Simulation summary

Task: estimate the r²SCAN+D4, averaged at 300 K result for BiCl3 (bismuth chloride) [No. 167].
Answer: avg. m_h* 0.44 m_e

Task: estimate the r²SCAN+rVV10, without spin-orbit coupling, averaged at 300 K result for MgGe2As2S2 [No. 164].
Answer: avg. m_h* 0.71 m_e

Q: What does r²SCAN, averaged at 300 K give for Li6Zr2O7 [No. 15]?
A: The avg. m_h* is 2.29 m_e.

Task: estimate the a calculation of effective masses (r²SCAN on HSE06's structure, without spin-orbit coupling) result for anti-Ruddlesden-Popper Ca4Sb2O [I4/mmm].
Answer: avg. m_h* 0.45 m_e, conduction-band density of states effective mass 0.33 m_e, effective electron mass m_n* in the direction of lowest mass 0.20 m_e, effective electron mass m_n* in the direction of largest mass 1.07 m_e, energy of the next band above the CBM at the same k-point, relative to the CBM 0.54 eV and hole density-of-states effective mass 0.86 m_e

Q: What does r²SCAN, averaged at 300 K give for In3BS3 [No. 11]?
A: The avg. m_h* is 1.01 m_e.

Q: What does r²SCAN, averaged at 300 K give for Mn2SeS [P-6m2]?
A: The avg. m_h* is 0.42 m_e.

Q: What does r²SCAN+D4, averaged at 300 K give for α-germanium selenide?
A: The avg. m_h* is 0.12 m_e.

Task: estimate the r²SCAN+rVV10, averaged at 300 K result for AgZn2InTe4 [No. 121].
Answer: avg. m_h* 0.48 m_e

Q: What does a calculation of effective masses (r²SCAN on HSE06's structure, without spin-orbit coupling) give for LiMg2Ta3O10 [No. 38]?
A: The avg. m_h* is 2.23 m_e, the conduction-band density of states effective mass is 4.93 m_e, the effective electron mass m_n* in the direction of lowest mass is 0.49 m_e, the energy of the next band above the CBM at the same k-point, relative to the CBM is 0.84 eV, the hole density-of-states effective mass is 4.18 m_e and the hole effective mass in the lightest direction is 1.45 m_e.

Task: estimate the r²SCAN, averaged at 300 K result for Ba2Mn2OSe2F2 [No. 139].
Answer: avg. m_h* 2.51 m_e

Task: estimate the r²SCAN, averaged at 300 K result for BeGa2O4 [No. 11].
Answer: avg. m_h* 3.83 m_e

Q: What does r²SCAN+rVV10, averaged at 300 K give for ordered Cs0.5Rb0.5SnBr3 [No. 38]?
A: The avg. m_h* is 0.11 m_e.

Q: What does r²SCAN+rVV10, averaged at 300 K give for Th2RuPdBi2 [No. 115]?
A: The avg. m_h* is 0.63 m_e.

Task: estimate the r²SCAN, averaged at 300 K result for Tl4GeO4 [I-4].
Answer: avg. m_h* 1.69 m_e

Task: estimate the r²SCAN+rVV10, averaged at 300 K result for IrSCl [No. 59].
Answer: avg. m_h* 0.18 m_e

Task: estimate the r²SCAN+rVV10, averaged at 300 K result for SrSn2Se3 [No. 164].
Answer: avg. m_h* 0.24 m_e